DFT results

[PBEsol] Fe5Pd4Pt (space group P4/mmm): density of states within about 0.2 eV of the Fermi energy = 0.637 states/eV per atom, spin polarisation in the vicinity of the Fermi level = -52.71 %, largest single-site spin moment (m_max) = 2.939 μB
[r²SCAN+D3(BJ)] ReSTe (space group No. 160), (0001) plane strained biaxially by -1%: density of states within about 0.2 eV of the Fermi energy = 0.752 states/eV per atom, mean carrier speed at the Fermi energy = 3.148 10⁵ m/s, E(ε) − E(0) = 1.652 meV per atom, average in-plane stress (tensile positive) = -1.202 GPa
[PBEsol] Nb2CAs MAX phase (space group P63/mmc): density of states within about 0.2 eV of the Fermi energy = 0.366 states/eV per atom
[PBE] HfRu₂Y (space group No. 123), (001) plane strained biaxially by -2.4%: density of states within about 0.2 eV of the Fermi energy = 0.416 states/eV per atom, mean carrier speed at the Fermi energy = 6.769 10⁵ m/s, average in-plane stress (tensile positive) = -7.786 GPa